First-principles data

Task: estimate the ensemble Monte Carlo (on r2SCAN's valleys corrected by HSE06) result for ordered In0.25Al0.75P (space group P-43m).
Answer: drop in electron drift velocity from its peak to its value at twice the peak field at 600 K 18 %, peak electron drift velocity at 600 K 0.908 10⁷ cm/s, electric field to reach 90% of the maximum electron drift velocity at 600 K 140 kV/cm, longitudinal electron mobility (∥ E, Monte Carlo, 600 K) 91 cm²/Vs, ensemble-averaged electron energy at a field of 100 kV/cm and a lattice temperature of 600 K 0.127 eV and electron ⟨v⟩ over the first 50 nm travelled at F = 100 kV/cm and T = 600 K 0.66 10⁷ cm/s